DFT results

DFT (r2SCAN) run on Zn_Hf near the a-HfO2/a-In3GaZn2O8 interface, 0.1 Å from interface 1 in a-In3GaZn2O8, coordinated by 6 O (remark: one site in one model; a metastable level in HSE06; the glass itself may hold the carrier; involves a charge at which the stack's own anions bond to each other; the same calculation in HSE06 missed its lab check) finished: E_t − E_v (0/-1), a-In3GaZn2O8 = 0.66 eV
DFT (r2SCAN) run on interstitial O near the interface of amorphous Al2O3 on amorphous In3GaZn2O8, 2.5 Å into the amorphous In3GaZn2O8 from interface 2, bonded to 1 Ga + 2 In + 1 Zn at charge +1, bonded to 3 In + 1 Zn at charge -2 (remark: one site in one model; one charge is only metastable; the glass itself may hold the carrier; not converged with the cell's size; the same calculation in HSE06 missed its lab check) finished: E_t − E_v (0/-1), a-In3GaZn2O8 = 1.45 eV